Simulation summary

crystal  symmetry  functional  result
(C4H10O2N)Cl·H2O  P1  r2SCAN+rVV10 shifted to the HSE06 gap  principal index of refraction at λ = 589 nm with vibration direction 48° from c 1.55; refractive index at 589 nm for light polarized at 33° to b 1.60; refractive index at 589 nm in a direction 30° from the a axis 1.61
Bi2Ni4ZrHf2Sb2  I-42m  DFT-r2SCAN  electron effective mass m* 0.84 m0
NH4CsF2  Pnma  r2SCAN shifted to the HSE06 gap  refractive index at 589 nm for light polarized along a 1.46; refractive index n along [010] at λ = 589 nm 1.47; refractive index n_c at 589 nm 1.47
PuCoSn  P-62m  DFT-r2SCAN  E_form -0.30 eV per atom